First-principles data

Br/Ru(0001) with 4.0 Br atoms nm⁻² adsorbed on the originally clean surface, removal of one surface atom as Ru(g), 0.76 nm² cell; r2SCAN+rVV10 (remark: not checked against measurements; an upper bound); E<sub>rem</sub>, lowest value among the sites found, any ligands sourced from the surface: 8.21 eV
amorphous Si<sub>3</sub>N<sub>4</sub> network, one Ne atom, at one cell's lowest site, centred 2.59 Å from the nearest atom of the undisturbed glass, closest contact Ne to N 2.63 Å; r2SCAN+rVV10 (remark: not checked against measurements; a learned potential made the glass); solution energy (relative to the free gas, negative if bound): 0.13 eV; zero-point energy (ZPE) contribution to the energy of solution: 0.03 eV
ordered Sc<sub>0.125</sub>Al<sub>0.875</sub>N in Cm, Mg atom occupying a Sc lattice site (MgSc), an ordered alloy, with the pure elements as reservoirs; r2SCAN with HSE06 band edges (remark: not checked against measurements); energy of defect formation with the Fermi level at the gap centre: 1.90 eV; most stable charge state with the Fermi level at midgap: -1 e
dissociation of adsorbed CCHCHCHCHC into adsorbed CCHCHCCHC and H on Rh(111); harmonic transition-state theory on rev-vdW-DF2 (remark: this method missed its lab check on barriers); log10 of the forward rate coefficient in s⁻¹ at 200 °C: 6.1; log10 of the forward rate coefficient in s⁻¹ at 300 °C: 7.5; log10 of the forward rate coefficient in s⁻¹ at 400 °C: 8.4; lg(k<sub>rev</sub>/s⁻¹) at 300 °C, site-normalised, unit coverages: 7.3
Cu in Fm-3m, free-standing 1.57 nm diameter [110] nanowire, 43 atoms per repeat; RPBE on rescaled r2SCAN geometries; g(E<sub>F</sub>), electronic density of states per atom at the Fermi level: 0.294 states/(eV atom)
amorphous phase of InGaZnO<sub>4</sub> (270 K/ps quench), O atom (bonded to 2 Ga and 1 Zn; 2.93 Å from the defect) at an O vacancy (charge +2; the missing O was bonded to 1 In, 1 Ga and 2 Zn; nearest metals Ga at 2.2 Å, In at 2.4 Å, Zn at 2.7 Å, Zn at 2.9 Å and Ga at 3.3 Å); r2SCAN meta-GGA (remark: such values missed their lab check; a learned potential made the glass); ¹⁷O quadrupolar coupling constant C_Q: 5.42 MHz; EFG asymmetry parameter η: 0.83
Nb<sub>3</sub>B<sub>4</sub> in Immm, r2SCAN structure, axes a < b < c; DFT (PBEsol); ρλ along the a axis at constant λ: 8.68 ×10⁻¹⁶ Ω m²; ρλ along the b axis at constant λ: 10.7 ×10⁻¹⁶ Ω m²; ρ₀λ product along c (constant mean free path approximation): 12.3 ×10⁻¹⁶ Ω m²; resistivity-mean free path product ρλ in the constant-λ approximation (from the orientationally averaged conductivity): 10.3 ×10⁻¹⁶ Ω m²
W/TaN/W via interface, bcc (110) on both sides, with ≈5 Å of melt-quenched TaN, the lowest in energy of 3 small samples, listed from the bottom up, close-packed rows parallel; r2SCAN meta-GGA (remark: a learned potential made the glass; the film has reacted with the leads); mean Bader partial charge of N in the interlayer: -1.66 e; mean Bader partial charge of Ta in the interlayer: 1.53 e